Simulation summary

compound; space group; theory; result
orthorhombic AuSnSe; Pnma; r²SCAN+rVV10; "Vzz at the Sn nucleus -25.9 ×10²¹ V/m²; EFG asymmetry parameter η at the Sn site 0.72; Vzz at the Se nucleus -6.52 ×10²¹ V/m²; EFG asymmetry parameter η at the Se site 0.35"
orthorhombic ZrFe₂GeC; Cmcm; r2SCAN meta-GGA; "Vzz at the Zr nucleus 6.31 ×10²¹ V/m²; EFG asymmetry parameter η at the Zr site 0.01; abs(CQ) for Zr 26.9 MHz; max. NQR freq. (Zr) 8.06 MHz; Vzz at the Fe nucleus -2.64 ×10²¹ V/m²; EFG asymmetry parameter η at the Fe site 0.87"
Li3Ga2; R-3m; r2SCAN meta-GGA; "Vzz at the Ga nucleus 0.73 ×10²¹ V/m²; EFG asymmetry parameter η at the Ga site 0.00; abs(CQ) for Ga 3.02 MHz; max. NQR freq. (Ga) 1.51 MHz"
rhombohedral Ta₃MnFe₈; R3m; r2SCAN meta-GGA; "Vzz at the Mn nucleus 0.22 ×10²¹ V/m²; EFG asymmetry parameter η at the Mn site 0.00; abs(CQ) for Mn 1.74 MHz; max. NQR freq. (Mn) 0.522 MHz"
CsAuThSe3; Cmcm; r²SCAN+rVV10; "Vzz at the Cs nucleus 4.98 ×10²¹ V/m²; EFG asymmetry parameter η at the Cs site 0.52; abs(CQ) for Cs 0.413 MHz; max. NQR freq. (Cs) 0.086 MHz; Vzz at the Th nucleus 12.0 ×10²¹ V/m²; EFG asymmetry parameter η at the Th site 0.26"
monoclinic K₂Ce₂SnSe₆; C2/m; r²SCAN+rVV10; "Vzz at the K nucleus -1.10 ×10²¹ V/m²; EFG asymmetry parameter η at the K site 0.45; abs(CQ) for K 1.60 MHz; max. NQR freq. (K) 0.827 MHz; Vzz at the Sn nucleus -2.29 ×10²¹ V/m²; EFG asymmetry parameter η at the Sn site 0.24"
orthorhombic Pr₃Mn₄Sn₄; Immm; r2SCAN meta-GGA; "Vzz at the Mn nucleus -2.90 ×10²¹ V/m²; EFG asymmetry parameter η at the Mn site 0.38; abs(CQ) for Mn 23.1 MHz; max. NQR freq. (Mn) 6.76 MHz"
RbAgPb2Br6; R3; r²SCAN+rVV10; "Vzz at the Rb nucleus 2.70 ×10²¹ V/m²; EFG asymmetry parameter η at the Rb site 0.00; abs(CQ) for Rb 8.71 MHz; max. NQR freq. (Rb) 4.36 MHz; Vzz at the Ag nucleus 0.21 ×10²¹ V/m²; EFG asymmetry parameter η at the Ag site 0.00"
orthorhombic NbNi₆Sb; Pmm2; r2SCAN meta-GGA; "Vzz at the Nb nucleus 3.75 ×10²¹ V/m²; EFG asymmetry parameter η at the Nb site 0.50; abs(CQ) for Nb 29.0 MHz; max. NQR freq. (Nb) 4.74 MHz; Vzz at the Sb nucleus 1.50 ×10²¹ V/m²; EFG asymmetry parameter η at the Sb site 0.34"
SnGe2Se3; P21/m; r²SCAN+rVV10; "Vzz at the Sn nucleus -13.1 ×10²¹ V/m²; EFG asymmetry parameter η at the Sn site 0.71"
orthorhombic Rb₂Li₁₄Sn₃O₁₄; Immm; r2SCAN meta-GGA; "Vzz at the Rb nucleus -5.92 ×10²¹ V/m²; EFG asymmetry parameter η at the Rb site 0.09; abs(CQ) for Rb 19.1 MHz; max. NQR freq. (Rb) 9.56 MHz"
monoclinic YSiF₇; P2₁/c; r2SCAN meta-GGA; "Vzz at the Y nucleus -6.32 ×10²¹ V/m²; EFG asymmetry parameter η at the Y site 0.43; Vzz at the Si nucleus -0.31 ×10²¹ V/m²; EFG asymmetry parameter η at the Si site 0.22"